First-principles data

Crystal	Space group	Method	Result
Al2 Cu1 Pd6	Fmmm	PET-MAD-S 1.6 (machine-learned potential)	softest optical mode frequency at q = 0 (negative if unstable) 90.32 cm^-1
Hf2 Pt1 S3 Se3	Cm	MACE-MPA-0+D3(BJ) (machine-learned potential)	softest optical mode frequency at q = 0 (negative if unstable) 44.58 cm^-1
Ca2Cu2Si	C2/c	PET-OMat-S (machine-learned potential)	softest optical mode frequency at q = 0 (negative if unstable) 98.23 cm^-1
Na2TlNbO4	I-42m	PBEsol	softest optical mode frequency at q = 0 (negative if unstable) -37.66 cm^-1; one-third of the trace of the high-frequency dielectric tensor 3.903; long-wavelength index of refraction (isotropic average) 1.976; optical anisotropy Δn (n<sub>e</sub> − n<sub>o</sub>) -0.013
Ni1 Ru1 Si2 Ta2	R3m	PBEsol	softest optical mode frequency at q = 0 (negative if unstable) 106.5 cm^-1
C3 Cr2 Ti2	C2/m	SevenNet-0 (machine-learned potential)	softest optical mode frequency at q = 0 (negative if unstable) 165.9 cm^-1
Au1 Hf2 Pt1	P2<sub>1</sub>/m	PBEsol	softest optical mode frequency at q = 0 (negative if unstable) 50.17 cm^-1
Pt1 Y5 Zn4	P4/mmm	PET-OMat-S (machine-learned potential)	softest optical mode frequency at q = 0 (negative if unstable) 43.83 cm^-1
Ca3Mg2In2	Immm	BLYP	softest optical mode frequency at q = 0 (negative if unstable) 38.40 cm^-1
Fe2 Ti1 Zr1	P4/mmm	PBEsol	softest optical mode frequency at q = 0 (negative if unstable) 118.1 cm^-1
LaFe2C2	Fddd	PET-OMat-S (machine-learned potential)	softest optical mode frequency at q = 0 (negative if unstable) 105.1 cm^-1
Cl5 Cs2 Nb1 Se1	I4mm	PBEsol	softest optical mode frequency at q = 0 (negative if unstable) 39.77 cm^-1
As3 In6 P2 Sb1	P2/m	r²SCAN	softest optical mode frequency at q = 0 (negative if unstable) 31.16 cm^-1
Cu1 La1 Pd1 Sn2	P2<sub>1</sub>/m	PET-OMat-S (machine-learned potential)	softest optical mode frequency at q = 0 (negative if unstable) 29.85 cm^-1
Sb2Te3	Fdd2	LDA	softest optical mode frequency at q = 0 (negative if unstable) 40.73 cm^-1
Co2 Ni2 Ru3	R-3m	PBEsol	softest optical mode frequency at q = 0 (negative if unstable) 69.65 cm^-1